RPBE gives a two-monolayer pseudomorphic Rh film on Cu(111) (remark: the added element's arrangement is assumed) an E_vac − E_F of 5.1 eV.
r2SCAN predicts that the (110) surface of NbC in Fm-3m (15.8 Å slab, with a stepped cut in a cell of 4.48 × 6.34 Å) (remark: may depend on the slab's thickness; r2SCAN probably overstates the clean faces' magnetism) has an E_vac − E_F of 3.6 eV. Experiment gives NbC (Fm-3m) a work function of 3.8 eV.
LDA on rescaled PBEsol geometries predicts that the (2 -1 1) face of cubic ruthenium monoaluminide in Pm-3m (unreconstructed, vicinal to Al-ended (100), third lowest-energy edge termination in PBEsol at midway chemical potentials, whose least coordinated atom is Ru with 8 neighbours, with 1 fewer Al atom per period than the crystal and its terraces would have) (remark: not checked against measurements) has an E_vac − E_F of 4.8 eV.
r²SCAN+rVV10//rev-vdW-DF2 gives the (021) face of orthorhombic scandium monosilicide in Cmcm (outer planes as cut: Sc/Sc/Si/Si at depths of 0.0/0.2/1.3/1.8 Å, axes: 4.0 × 9.9 × 3.7 Å) (remark: not checked against measurements) an E_vac − E_F of 3.2 eV.
PBEsol gives the (701) face of cubic molybdenum in Im-3m (non-reconstructed, misoriented from the (100) plane) (remark: not checked against measurements) an E_vac − E_F of 4.0 eV. In the lab, Mo (Im-3m) shows a work function of 4.36 eV.
PBEsol gives the (243) face of cubic iridium in Fm-3m (non-reconstructed, misoriented from the (111) plane) (remark: not checked against measurements) an E_vac − E_F of 5.3 eV. Experimentally, Ir (phase not stated) has a work function of 5.4 eV (zero-temperature intercept of linear fit in T).
PBEsol predicts that the (153) surface of TiN in Fm-3m (unreconstructed, vicinal to N-ended (111), second lowest-energy edge termination in PBEsol at midway chemical potentials, whose least coordinated atom is N with 2 neighbours, stoichiometric) (remark: not checked against measurements) has an E_vac − E_F of 5.9 eV. Measurements on TiN (Fm-3m) find a work function of 3.74 eV.
r²SCAN+rVV10//rev-vdW-DF2 predicts that the (111) face of monoclinic CuAl in C2/m (outer planes as cut: Cu/AlCu/Cu/Al2 at depths of 0.0/0.3/0.7/1.4 Å, axes: 12.1 × 4.1 × 6.9 Å) (remark: not checked against measurements) has an E_vac − E_F of 4.6 eV.
r²SCAN+rVV10//rev-vdW-DF2 gives the (20-21) surface of Pd2Si in P-62m (outer planes as cut: Si/Pd/Pd/Pd at depths of 0.0/0.1/0.7/1.4 Å) (remark: not checked against measurements; the surface reconstructs far from this termination) an E_vac − E_F of 4.7 eV. Experiment gives Pd2Si (P-62m) a work function of 5.1 eV.
r²SCAN+rVV10//rev-vdW-DF2 gives the (111) face of orthorhombic Rh2Si in Pnma (outer planes as cut: Si/Rh/Rh/Rh at depths of 0.0/0.6/0.8/1.0 Å, axes: 5.5 × 3.9 × 7.4 Å) (remark: not checked against measurements) an E_vac − E_F of 4.8 eV.
r²SCAN+rVV10//rev-vdW-DF2 predicts that the (100) face of cubic cobalt disilicide in Fm-3m (outer planes as cut: Co/Si2/Co/Si2 at depths of 0.0/1.3/2.7/4.0 Å) (remark: not checked against measurements) has an E_vac − E_F of 3.9 eV. Experimentally, CoSi2 (Fm-3m) has a work function of 4.55 eV (polycrystal).
RPBE//rev-vdW-DF2 predicts that the (001) face of orthorhombic dinickel silicide in Pnma (outer planes as cut: Ni/Si/Ni/Ni at depths of 0.0/0.6/1.0/1.9 Å, axes: 5.0 × 3.7 × 7.0 Å) (remark: not checked against measurements) has an E_vac − E_F of 4.5 eV. Measurements on Ni2Si (Pnma) find a work function of 4.79 eV (polycrystal).
PBEsol gives the (1 1 -2 11) face of hexagonal elemental ruthenium in P63/mmc (non-reconstructed, misoriented from the (0001) plane) (remark: not checked against measurements) an E_vac − E_F of 4.7 eV.
r²SCAN+rVV10 on rescaled PBEsol geometries gives the (11-24) face of hexagonal titanium in P63/mmc (non-reconstructed, misoriented from the (0001) plane) (remark: not checked against measurements; run without spin, though a magnetic state lies lower) an E_vac − E_F of 3.4 eV. In the lab, Ti (hcp, P63/mmc) shows a work function of 4.33 eV.
RPBE on rescaled PBEsol geometries gives the (332) face of cubic elemental lead in Fm-3m (non-reconstructed, misoriented from the (111) plane) (remark: not checked against measurements) an E_vac − E_F of 3.6 eV. In the lab, Pb (Fm-3m) shows a work function of 4.2 eV.
r²SCAN+rVV10//rev-vdW-DF2 gives the (301) face of tetragonal diplatinum silicide in I4/mmm (outer planes as cut: Pt/Pt/Si/Pt at depths of 0.0/0.6/1.0/1.3 Å, axes: 4.0 × 4.0 × 6.0 Å) (remark: not checked against measurements) an E_vac − E_F of 4.9 eV. Experiment gives Pt2Si (I4/mmm) a work function of 5.6 eV.
PBEsol on r²SCAN+rVV10 geometries gives bare Re(0001) an E_vac − E_F of 5.1 eV.
r²SCAN+rVV10 predicts that Rh(111) with Cr in a quarter of its top layer (remark: the added element's arrangement is assumed) has an E_vac − E_F of 5.0 eV.
r²SCAN+rVV10//rev-vdW-DF2 predicts that the (102) face of orthorhombic rhodium monosilicide in Pnma (outer planes as cut: Rh/Si/RhSi/Si at depths of 0.0/0.6/0.9/1.3 Å, axes: 5.6 × 3.1 × 6.4 Å) (remark: not checked against measurements) has an E_vac − E_F of 4.8 eV.
r²SCAN+rVV10//rev-vdW-DF2 gives the (201) face of orthorhombic nickel monosilicide in Pnma (outer planes as cut: Si/Ni/Ni/Si at depths of 0.0/0.1/0.9/1.0 Å, axes: 5.2 × 3.4 × 5.6 Å) (remark: not checked against measurements) an E_vac − E_F of 5.0 eV. When NiSi (Pnma) is measured, the work function is 4.82 eV.
r²SCAN+rVV10//rev-vdW-DF2 gives the (02-21) face of trigonal Ni2Al3 in P-3m1 (outer planes as cut: Ni/Ni/Al/Al2 at depths of 0.0/0.1/0.8/0.9 Å, axes: 4.0 × 4.0 × 4.9 Å) (remark: not checked against measurements) an E_vac − E_F of 4.5 eV.
RPBE gives Co(0001) with 25% of its top-layer atoms replaced by Sb (remark: the added element's arrangement is assumed) an E_vac − E_F of 4.3 eV.
PBEsol predicts that the (3 2 -1) surface of MoSi2 (C11b structure, unreconstructed, vicinal to (110), second lowest-energy edge termination in PBEsol at midway chemical potentials, whose least coordinated atom is Si with 5 neighbours, with 1 more Si atom per period than the crystal and its terraces would have) (remark: not checked against measurements) has an E_vac − E_F of 4.7 eV.
optB88-vdW//rev-vdW-DF2 predicts that the (221) face of cubic nickel disilicide in Fm-3m (outer planes as cut: Ni/Si2/Ni/Si2 at depths of 0.0/0.5/0.9/1.4 Å) (remark: not checked against measurements) has an E_vac − E_F of 4.9 eV. Experimentally, NiSi2 (Fm-3m) has a work function of 5.03 eV.